Calculated properties

Calculations on the reaction Si-OH + H2 → Si-H + H2O of one molecule with one Si-OH bond in OH-containing amorphous SiO<sub>2</sub> (OH/Si molar ratio 1/6, cell composition Si<sub>36</sub>O<sub>75</sub>H<sub>6</sub>) (at one 1.61 Å bond picked as typical, with the attacked Si bonded to 4 O, and the leaving O to 1 H and 1 Si at an angle of 127° to the bond, at the transition state) with r2SCAN+rVV10 (remark: the glass is a bond-switching model) yield an imaginary vibrational frequency with the remaining glass atoms frozen of 1013 cm-1, a distance between the attacked Si and the leaving O of 1.78 Å, a separation between the Si under attack and the incoming molecule's attacking H of 1.71 Å, a H(attacking)–H(transferred) distance of 1.19 Å and a distance of the transferred hydrogen atom from the leaving oxygen atom of 1.10 Å.
With HSE06 on r2SCAN geometries, we obtain for an O atom (bonded to 3 Ga; 3.19 Å from the defect) at interstitial H (charge -1; as a hydroxyl; nearest metals Ga at 2.4 Å, Ga at 2.7 Å, Ga at 3.6 Å, Ga at 3.7 Å and Ga at 3.7 Å) in am-Ga<sub>2</sub>O<sub>3</sub> (remark: such values missed their lab check; a learned potential made the glass; metals trap two of the electrons, and in HSE06 such forms are almost never as stable as charge +1) a ¹⁷O C_Q of 5.37 MHz.
With PBEsol, we obtain for AlN (wurtzite), Ca content 4.17% and Si content 4.17% of cation sites (zero stress, single Al<sub>44</sub>Ca<sub>2</sub>Si<sub>2</sub>N<sub>48</sub> SQS, monodomain state) (remark: the same calculation in r2SCAN+rVV10 missed its lab check) a piezoelectric charge coefficient (d33) of 6.4 pm/V, a piezoelectric charge coefficient (d31) of -2.7 pm/V, a piezoelectric charge coefficient (d15) of -3.5 pm/V and an effective d33,f of a film clamped by its substrate, along c of 4.67 pm/V.
Calculations on one He atom in amorphous HfSiO4 (at one cell's lowest site, centred 2.76 Å from the nearest atom of the undisturbed glass, closest contact He to O 2.76 Å) with r2SCAN on r2SCAN+rVV10 geometries (remark: not checked against measurements; a learned potential made the glass) yield a solution energy E<sub>sol</sub> (gas-phase reference, negative = bound) of 0.02 eV.
Calculations on a Zn atom (neighbours O at 1.96, 1.97, 2.01 and 2.16 Å; nearest metal Zn at 2.86 Å; 5.07 Å from the defect) at an O vacancy holding two H (charge +1; as one H on metal and a hydroxyl; the missing O was bonded to 3 Ga; nearest metals Ga at 1.8 Å, Ga at 1.9 Å, Ga at 2.3 Å, Zn at 2.8 Å and Ga at 3.0 Å) in non-crystalline Ga-Zn oxide of metal composition Ga:Zn = 5:1 with LAK on r2SCAN geometries (remark: not checked against measurements; a learned potential made the glass; the isotropic part lacks core polarization; this form is never the stable one in HSE06) yield a contact hyperfine coupling to the Zn-67 nucleus of 17.6 MHz, a smallest-magnitude principal value of the ⁶⁷Zn hyperfine tensor of 17.0 MHz, a ⁶⁷Zn HFC tensor principal value of intermediate magnitude of 17.1 MHz and a principal ⁶⁷Zn HFCC (largest in magnitude) of 18.8 MHz.
Calculations on a Si dangling bond (backed by two O and one Si) with B in place of the Si near the interface of SiO2 on Si(110) (at a depth of 1.4 Å in amorphous SiO<sub>2</sub> from interface 1) with HISS (remark: one site in one model; not checked against measurements) yield a passivation reaction energy (negative if exothermic) exchanging atoms with α-rhombohedral B and Si (Fermi level at mid-gap of Si) of -0.95 eV.
With r2SCAN, we obtain for a Ga atom (bonded to 4 O; to 5 O without the defect; 2.98 Å from the defect) at an O vacancy holding one H (charge -1; as H on metal; the missing O was bonded to 1 Ga and 2 Zn; nearest metals Ga at 1.8 Å, Zn at 2.0 Å, Zn at 2.7 Å, Ga at 3.0 Å and Ga at 3.3 Å) in amorphous InGaZnO4 (cooled at 3 K/ps) (remark: not checked against measurements; a learned potential made the glass; metals trap two of the electrons, and in HSE06 such forms are almost never as stable as charge +1; includes a lasting rearrangement of the glass; without the cell's charged background, about 0.2 eV higher per unit of positive charge; with the core hole its sign may differ) a Ga 1s binding energy shift without final-state effects, relative to the Ga average in the defect-free film of 0.08 eV and an initial-state Ga 1s core-level binding energy shift relative to the same atom in the defect-free structure of -0.18 eV.
With HSE06 on r2SCAN+rVV10 geometries, we obtain for an anatase TiO<sub>2</sub> supercell of 8 formula units with 1 Y substituting for Ti and 1 Cl for O (stress-free Cm structure, most stable atomic arrangement found) (remark: not checked against measurements; functionals give different space groups) a theoretical band gap of 3.9 eV.
Calculations on gaseous In(iPr-amd)2Cl (from the crystal with space group C2/c, 2 formula units per primitive cell) with rev-vdW-DF2 yield a dipole moment of 5.13 D, a lowest harmonic vibrational wavenumber of 25 cm-1, an average In–Cl bond length of 2.405 Å and an average In–N bond length of 2.237 Å.
With HSE06 on r2SCAN geometries, we obtain for InAs:Be (F-43m, [Be] = 1.1×10²¹ cm⁻³, 6.25% of the In sublattice) (periodically arranged neutral impurities, cell dimensions from r2SCAN+rVV10 for the undoped crystal, no spin-orbit interaction) (remark: this method missed its lab check) an energy upshift ΔE of the fundamental absorption edge of 0.618 eV, an optical effective mass of holes m*<sub>opt</sub> of 0.491 m0 and a bare plasma frequency ω<sub>p</sub> of 1.77 eV.
Calculations on an O atom (bonded to 3 Ga at 1.89 to 1.94 Å) in non-crystalline In-Ga oxide of metal composition In:Ga = 1:1 (non-defective cell, melt-quench realization 1) with LAK on r2SCAN geometries (remark: such values missed their lab check; a learned potential made the glass) yield a ¹⁷O C_Q of 6.36 MHz.
Calculations on the reaction BCl3 → BCl2* + Cl* (opening one of the surface's Si-O bonds) on dried non-crystalline SiO<sub>2</sub> featuring exposed, strained Si sites and free OH groups at an areal density of 1.4 nm⁻² (supercell area 1.45 nm², p<sub>gas</sub> = 10 Pa) with transition-state theory on rev-vdW-DF2//r2SCAN+rVV10 (remark: this method missed its lab check on sticking probabilities; one patch of a glass that a learned potential made; the product can fall back, so it assumes a further step that takes 1 s; the slab has a lower form) yield a common logarithm of the net per-site reaction rate in s⁻¹ at 150 °C, competition from other reactions ignored of 2.5, a common logarithm of the net per-site reaction rate in s⁻¹ at 250 °C, competition from other reactions ignored of 2.0, a common logarithm of the net per-site reaction rate in s⁻¹ at 350 °C, competition from other reactions ignored of 0.1 and a common logarithm of the net per-site reaction rate in s⁻¹ at 450 °C, competition from other reactions ignored of -1.6.
Calculations on [IrCl6]2- (solvent: water) (octahedral, doublet) with B3LYP-D4/C-PCM with no outer waters yield a bond length d(Ir-Cl) of 2.370 Å.
Calculations on Al on Hf's site in a stack of monoclinic HfO2(010) between TiN(001) electrodes with 3.7 more O per nm² (3.3 Å from the electrode's outer plane at interface 1, in the monoclinic HfO2, at a site bonded to 6 O, 9.4×10¹³ per cm²) with PBEsol (remark: one site in one model) yield a ΔN<sub>Bader</sub> of the electrode due to the defect (positive for electrons gained) of -0.35 and a Bader effective charge of the Al atom (negative = electrons gained) of 2.54 e.
Calculations on double-layer PtS<sub>2</sub> with a 180° interlayer rotation and atomic planes stacked AbC CbA from bottom to top (with -4% biaxial strain applied, stacking notation starts at the bottom, capitals mark anions) with LDA (remark: not checked against measurements) yield a total energy relative to the AbC AcB stacking of 81.28 meV per unit cell and an interlayer spacing d (between the facing atomic planes) of 3.664 Å.
With RPBE on r2SCAN geometries, we obtain for Sn on Ta's site in amorphous TaN (mean over sites) (remark: not checked against measurements; a learned potential made the glass; some hops differ from the host atom's; only 1 site gave a value; sites were chosen for an easy hop of the host's atom) a dopant–vacancy pair binding energy, adjacent Ta vacancy, positive if attractive of 1.97 eV and a ΔE<sub>a</sub> vs Ta self-diffusion, vacancy hop (barrier difference − binding) of -1.78 eV.
With BEEF-vdW on rescaled rev-vdW-DF2 geometries, we obtain for Zn in place of one Si atom in the top plane of the Ru/Si-terminated CsCl-type RuSi(110) surface (remark: the same calculation in rev-vdW-DF2 missed its lab check on pure metals) a substitutional energy of Zn at the Si site (μ_Zn and μ_Si from the pure solids) of 0.40 eV and an impurity segregation energy, E(this site) − E(same site type 4.2 Å deep) of -0.34 eV.
Calculations on OH⁻ attack on a GaCl<sub>2</sub>(H<sub>2</sub>O)-PH<sub>2</sub> cluster representing GaP with Ga–P bond rupture in aqueous medium (3 additional explicit water molecules, 1 M etchant, hydrolysis) with ωB97M-V/SMD//B3LYP-D4 (remark: this method missed its lab check; the metal has fewer neighbors than in many solids, so may react far more easily than its film; the metal may hold too few waters; ωB97M-V's barriers on metals are below measured ones) yield an effective activation Gibbs energy at 25 °C (maximum rise above the lowest preceding minimum, reactants included) of 107.7 kJ mol⁻¹ and a common logarithm of the transition-state theory (TST) rate per bond per second in 1 molar etchant at 25 °C of -6.1.
Calculations on solid Ru(C16H36Si4)(CO)3 (C16H36Si4 has SMILES C[Si](C)(C)C1=C([Si](C)(C)C)C([Si](C)(C)C)=C1[Si](C)(C)C) (molecular crystal, space group P21/c, 4 formula units per primitive cell) with rev-vdW-DF2 yield an average Ru–C bond length of 2.076 Å, a nearest C–H distance between neighboring molecules of 2.82 Å, a nearest O–H distance between neighboring molecules of 2.58 Å and a nearest H–H distance between neighbouring molecules of 2.32 Å.
With ωB97M-V//r2SCAN+rVV10, we obtain for the reaction O-H* + HfI4 → O-HfI3* + HI on amorphous TiO<sub>2</sub> with 4.1 OH/nm² (1.46 nm² supercell) (remark: not checked against measurements; one patch of a glass that a learned potential made) a reaction energy from the separated reactants to the adsorbed products of -1.97 eV, an overall reaction energy, separated reactants to separated products of -1.43 eV and an energy cost of desorbing the volatile by-product of 0.54 eV.
With ωB97M-V without VV10//ωB97X-D3(BJ), we obtain for gaseous TiF3(OH) (name: trifluoro(hydroxo)titanium) a dipole moment of 2.42 D.
With LAK on r2SCAN geometries, we obtain for an O atom (neighbours Ga at 1.88 Å (which has 5 O), Ga at 1.89 Å (4 O), Ga at 1.90 Å (3 O); 2.93 Å from the defect) at an O vacancy (charge +1; the missing O was bonded to 1 In and 2 Ga; nearest metals Ga at 1.8 Å, Ga at 2.0 Å, In at 3.1 Å, Ga at 3.2 Å and Zn at 3.3 Å) in amorphous In-Ga-Zn oxide (In:Ga:Zn = 1:4:1) (remark: a learned potential made the glass; this form is never the stable one in HSE06) a s-projected atomic spin population (PAW sphere) of 0.007 electrons and an α minus β p-electron population in the atom's PAW sphere of 0.042 electrons.
Calculations on the reaction HfCl4 → HfCl3* + Cl* at a full inhibitor layer of butanethiol (bound by BuSH → C4H9* + S* + ½ H2; 2.7 per nm²) on bare tungsten(110) (1.48 nm² supercell) with r2SCAN+rVV10 (remark: the inhibitors move aside, over an unknown barrier) yield a q<sub>B</sub>(reacting W, TS) from Bader charge analysis of 0.28 e, a q<sub>B</sub>(reacting Hf, TS) from Bader charge analysis of 2.34 e and a q<sub>B</sub>(reacting Cl, TS) from Bader charge analysis of -0.63 e.
With optB88-vdW//r2SCAN+rVV10, we obtain for bis(ethylcyclopentadienyl)ruthenium adsorbed on a full inhibitor layer of pyridine (bound by pyridine → C5H4N* + ½ H2; 4.5 per nm²), less one molecule per cell, on TiN (100), bare (1.78 nm² supercell) (remark: not checked against measurements; its electronic state is in doubt) a molecular ΔE<sub>ads</sub> (negative for binding) of -0.82 eV.